PBEsol on r2SCAN geometries predicts that Mg impurity in HfB₂ (hafnium diboride) (#191) (chemical potentials bounded by the elemental phases or spontaneous vacancy formation, competing compounds not considered) (remark: the same calculation in r2SCAN missed its lab check; may not be converged with the cell's size; this route is in doubt) has an equilibrium activation energy of diffusion by Hf vacancies, from its most stable site (Hf-rich) of 11.34 eV and an equilibrium activation energy of diffusion by Hf vacancies, from its most stable site (B-rich) of 8.11 eV.
r2SCAN predicts that an O atom (bonded to 1 In, 1 Ga and 2 Zn; 2.79 Å from the defect) at interstitial H (charge -1; as H on metal; nearest metals Zn at 1.6 Å, Zn at 1.8 Å, Ga at 2.5 Å, Zn at 3.1 Å and In at 3.2 Å) in amorphous indium gallium zinc oxide with an atomic ratio of In:Ga:Zn = 1:3:6 (remark: not checked against measurements; a learned potential made the glass; usually not the lowest form at this charge; without the cell's charged background, about 0.2 eV higher per unit of positive charge; with the core hole its sign may differ) has an initial-state O 1s binding-energy shift (relative to its element's mean in the defect-free film) of 0.10 eV and an initial-state O 1s binding-energy shift (relative to the same atom without the defect) of -0.02 eV.
HSE06 on r2SCAN geometries gives Sn on In's site at the In core of the 90° Shockley partial in InP (F-43m) (Burgers vector 1/6⟨112⟩, line along ⟨110⟩, glide plane (111), core structure: glide set, with the double-period reconstruction, one defect per 16.7 Å of line) (remark: not checked against measurements) a most stable charge state (at the core, Fermi level 64% of the way up the gap) of 1 e and a most stable charge state (in the bulk, Fermi level 64% of the way up the gap) of 1 e.
PBEsol on HSE06 geometries predicts that the Ti_{Hf}–Hᵢ center in HfO₂ (hafnium oxide) (#29) (charge -3, spin 1, about C1 symmetry, nucleus: O with 3 Hf at 2.04 to 2.32 Å, 1 H at 2.15 Å and 1 Ti at 2.25 Å, 2.25 Å from the atom with the most spin) (remark: the electron may be partly the host's own) has an isotropic ¹⁷O hyperfine coupling a of 2.40 MHz, an axial ¹⁷O hyperfine coupling b (A∥ = a + 2b) of -0.67 MHz, a quadrupole coupling eQVzz/h of ¹⁷O of 0.64 MHz and a net spin on the atom (in its Voronoi cell) of 0.029 electrons.